First-principles data

Within DFT-PBEsol, orthorhombic cobalt nickel silicide Co2NiSi6 (space group #71) is found to have an average DOS within approximately ±0.2 eV of the Fermi level of 0.222 states/eV per atom.
Within PET-MAD-S 1.6 (machine-learned potential), tetragonal TiZrHfGeO8 (space group #82) (under uniaxial strain of -1.5% in the [001] direction) is found to have a strain energy of 2.073 meV atom⁻¹ and a uniaxial stress (+ tensile, − compressive) of -4.380 GPa.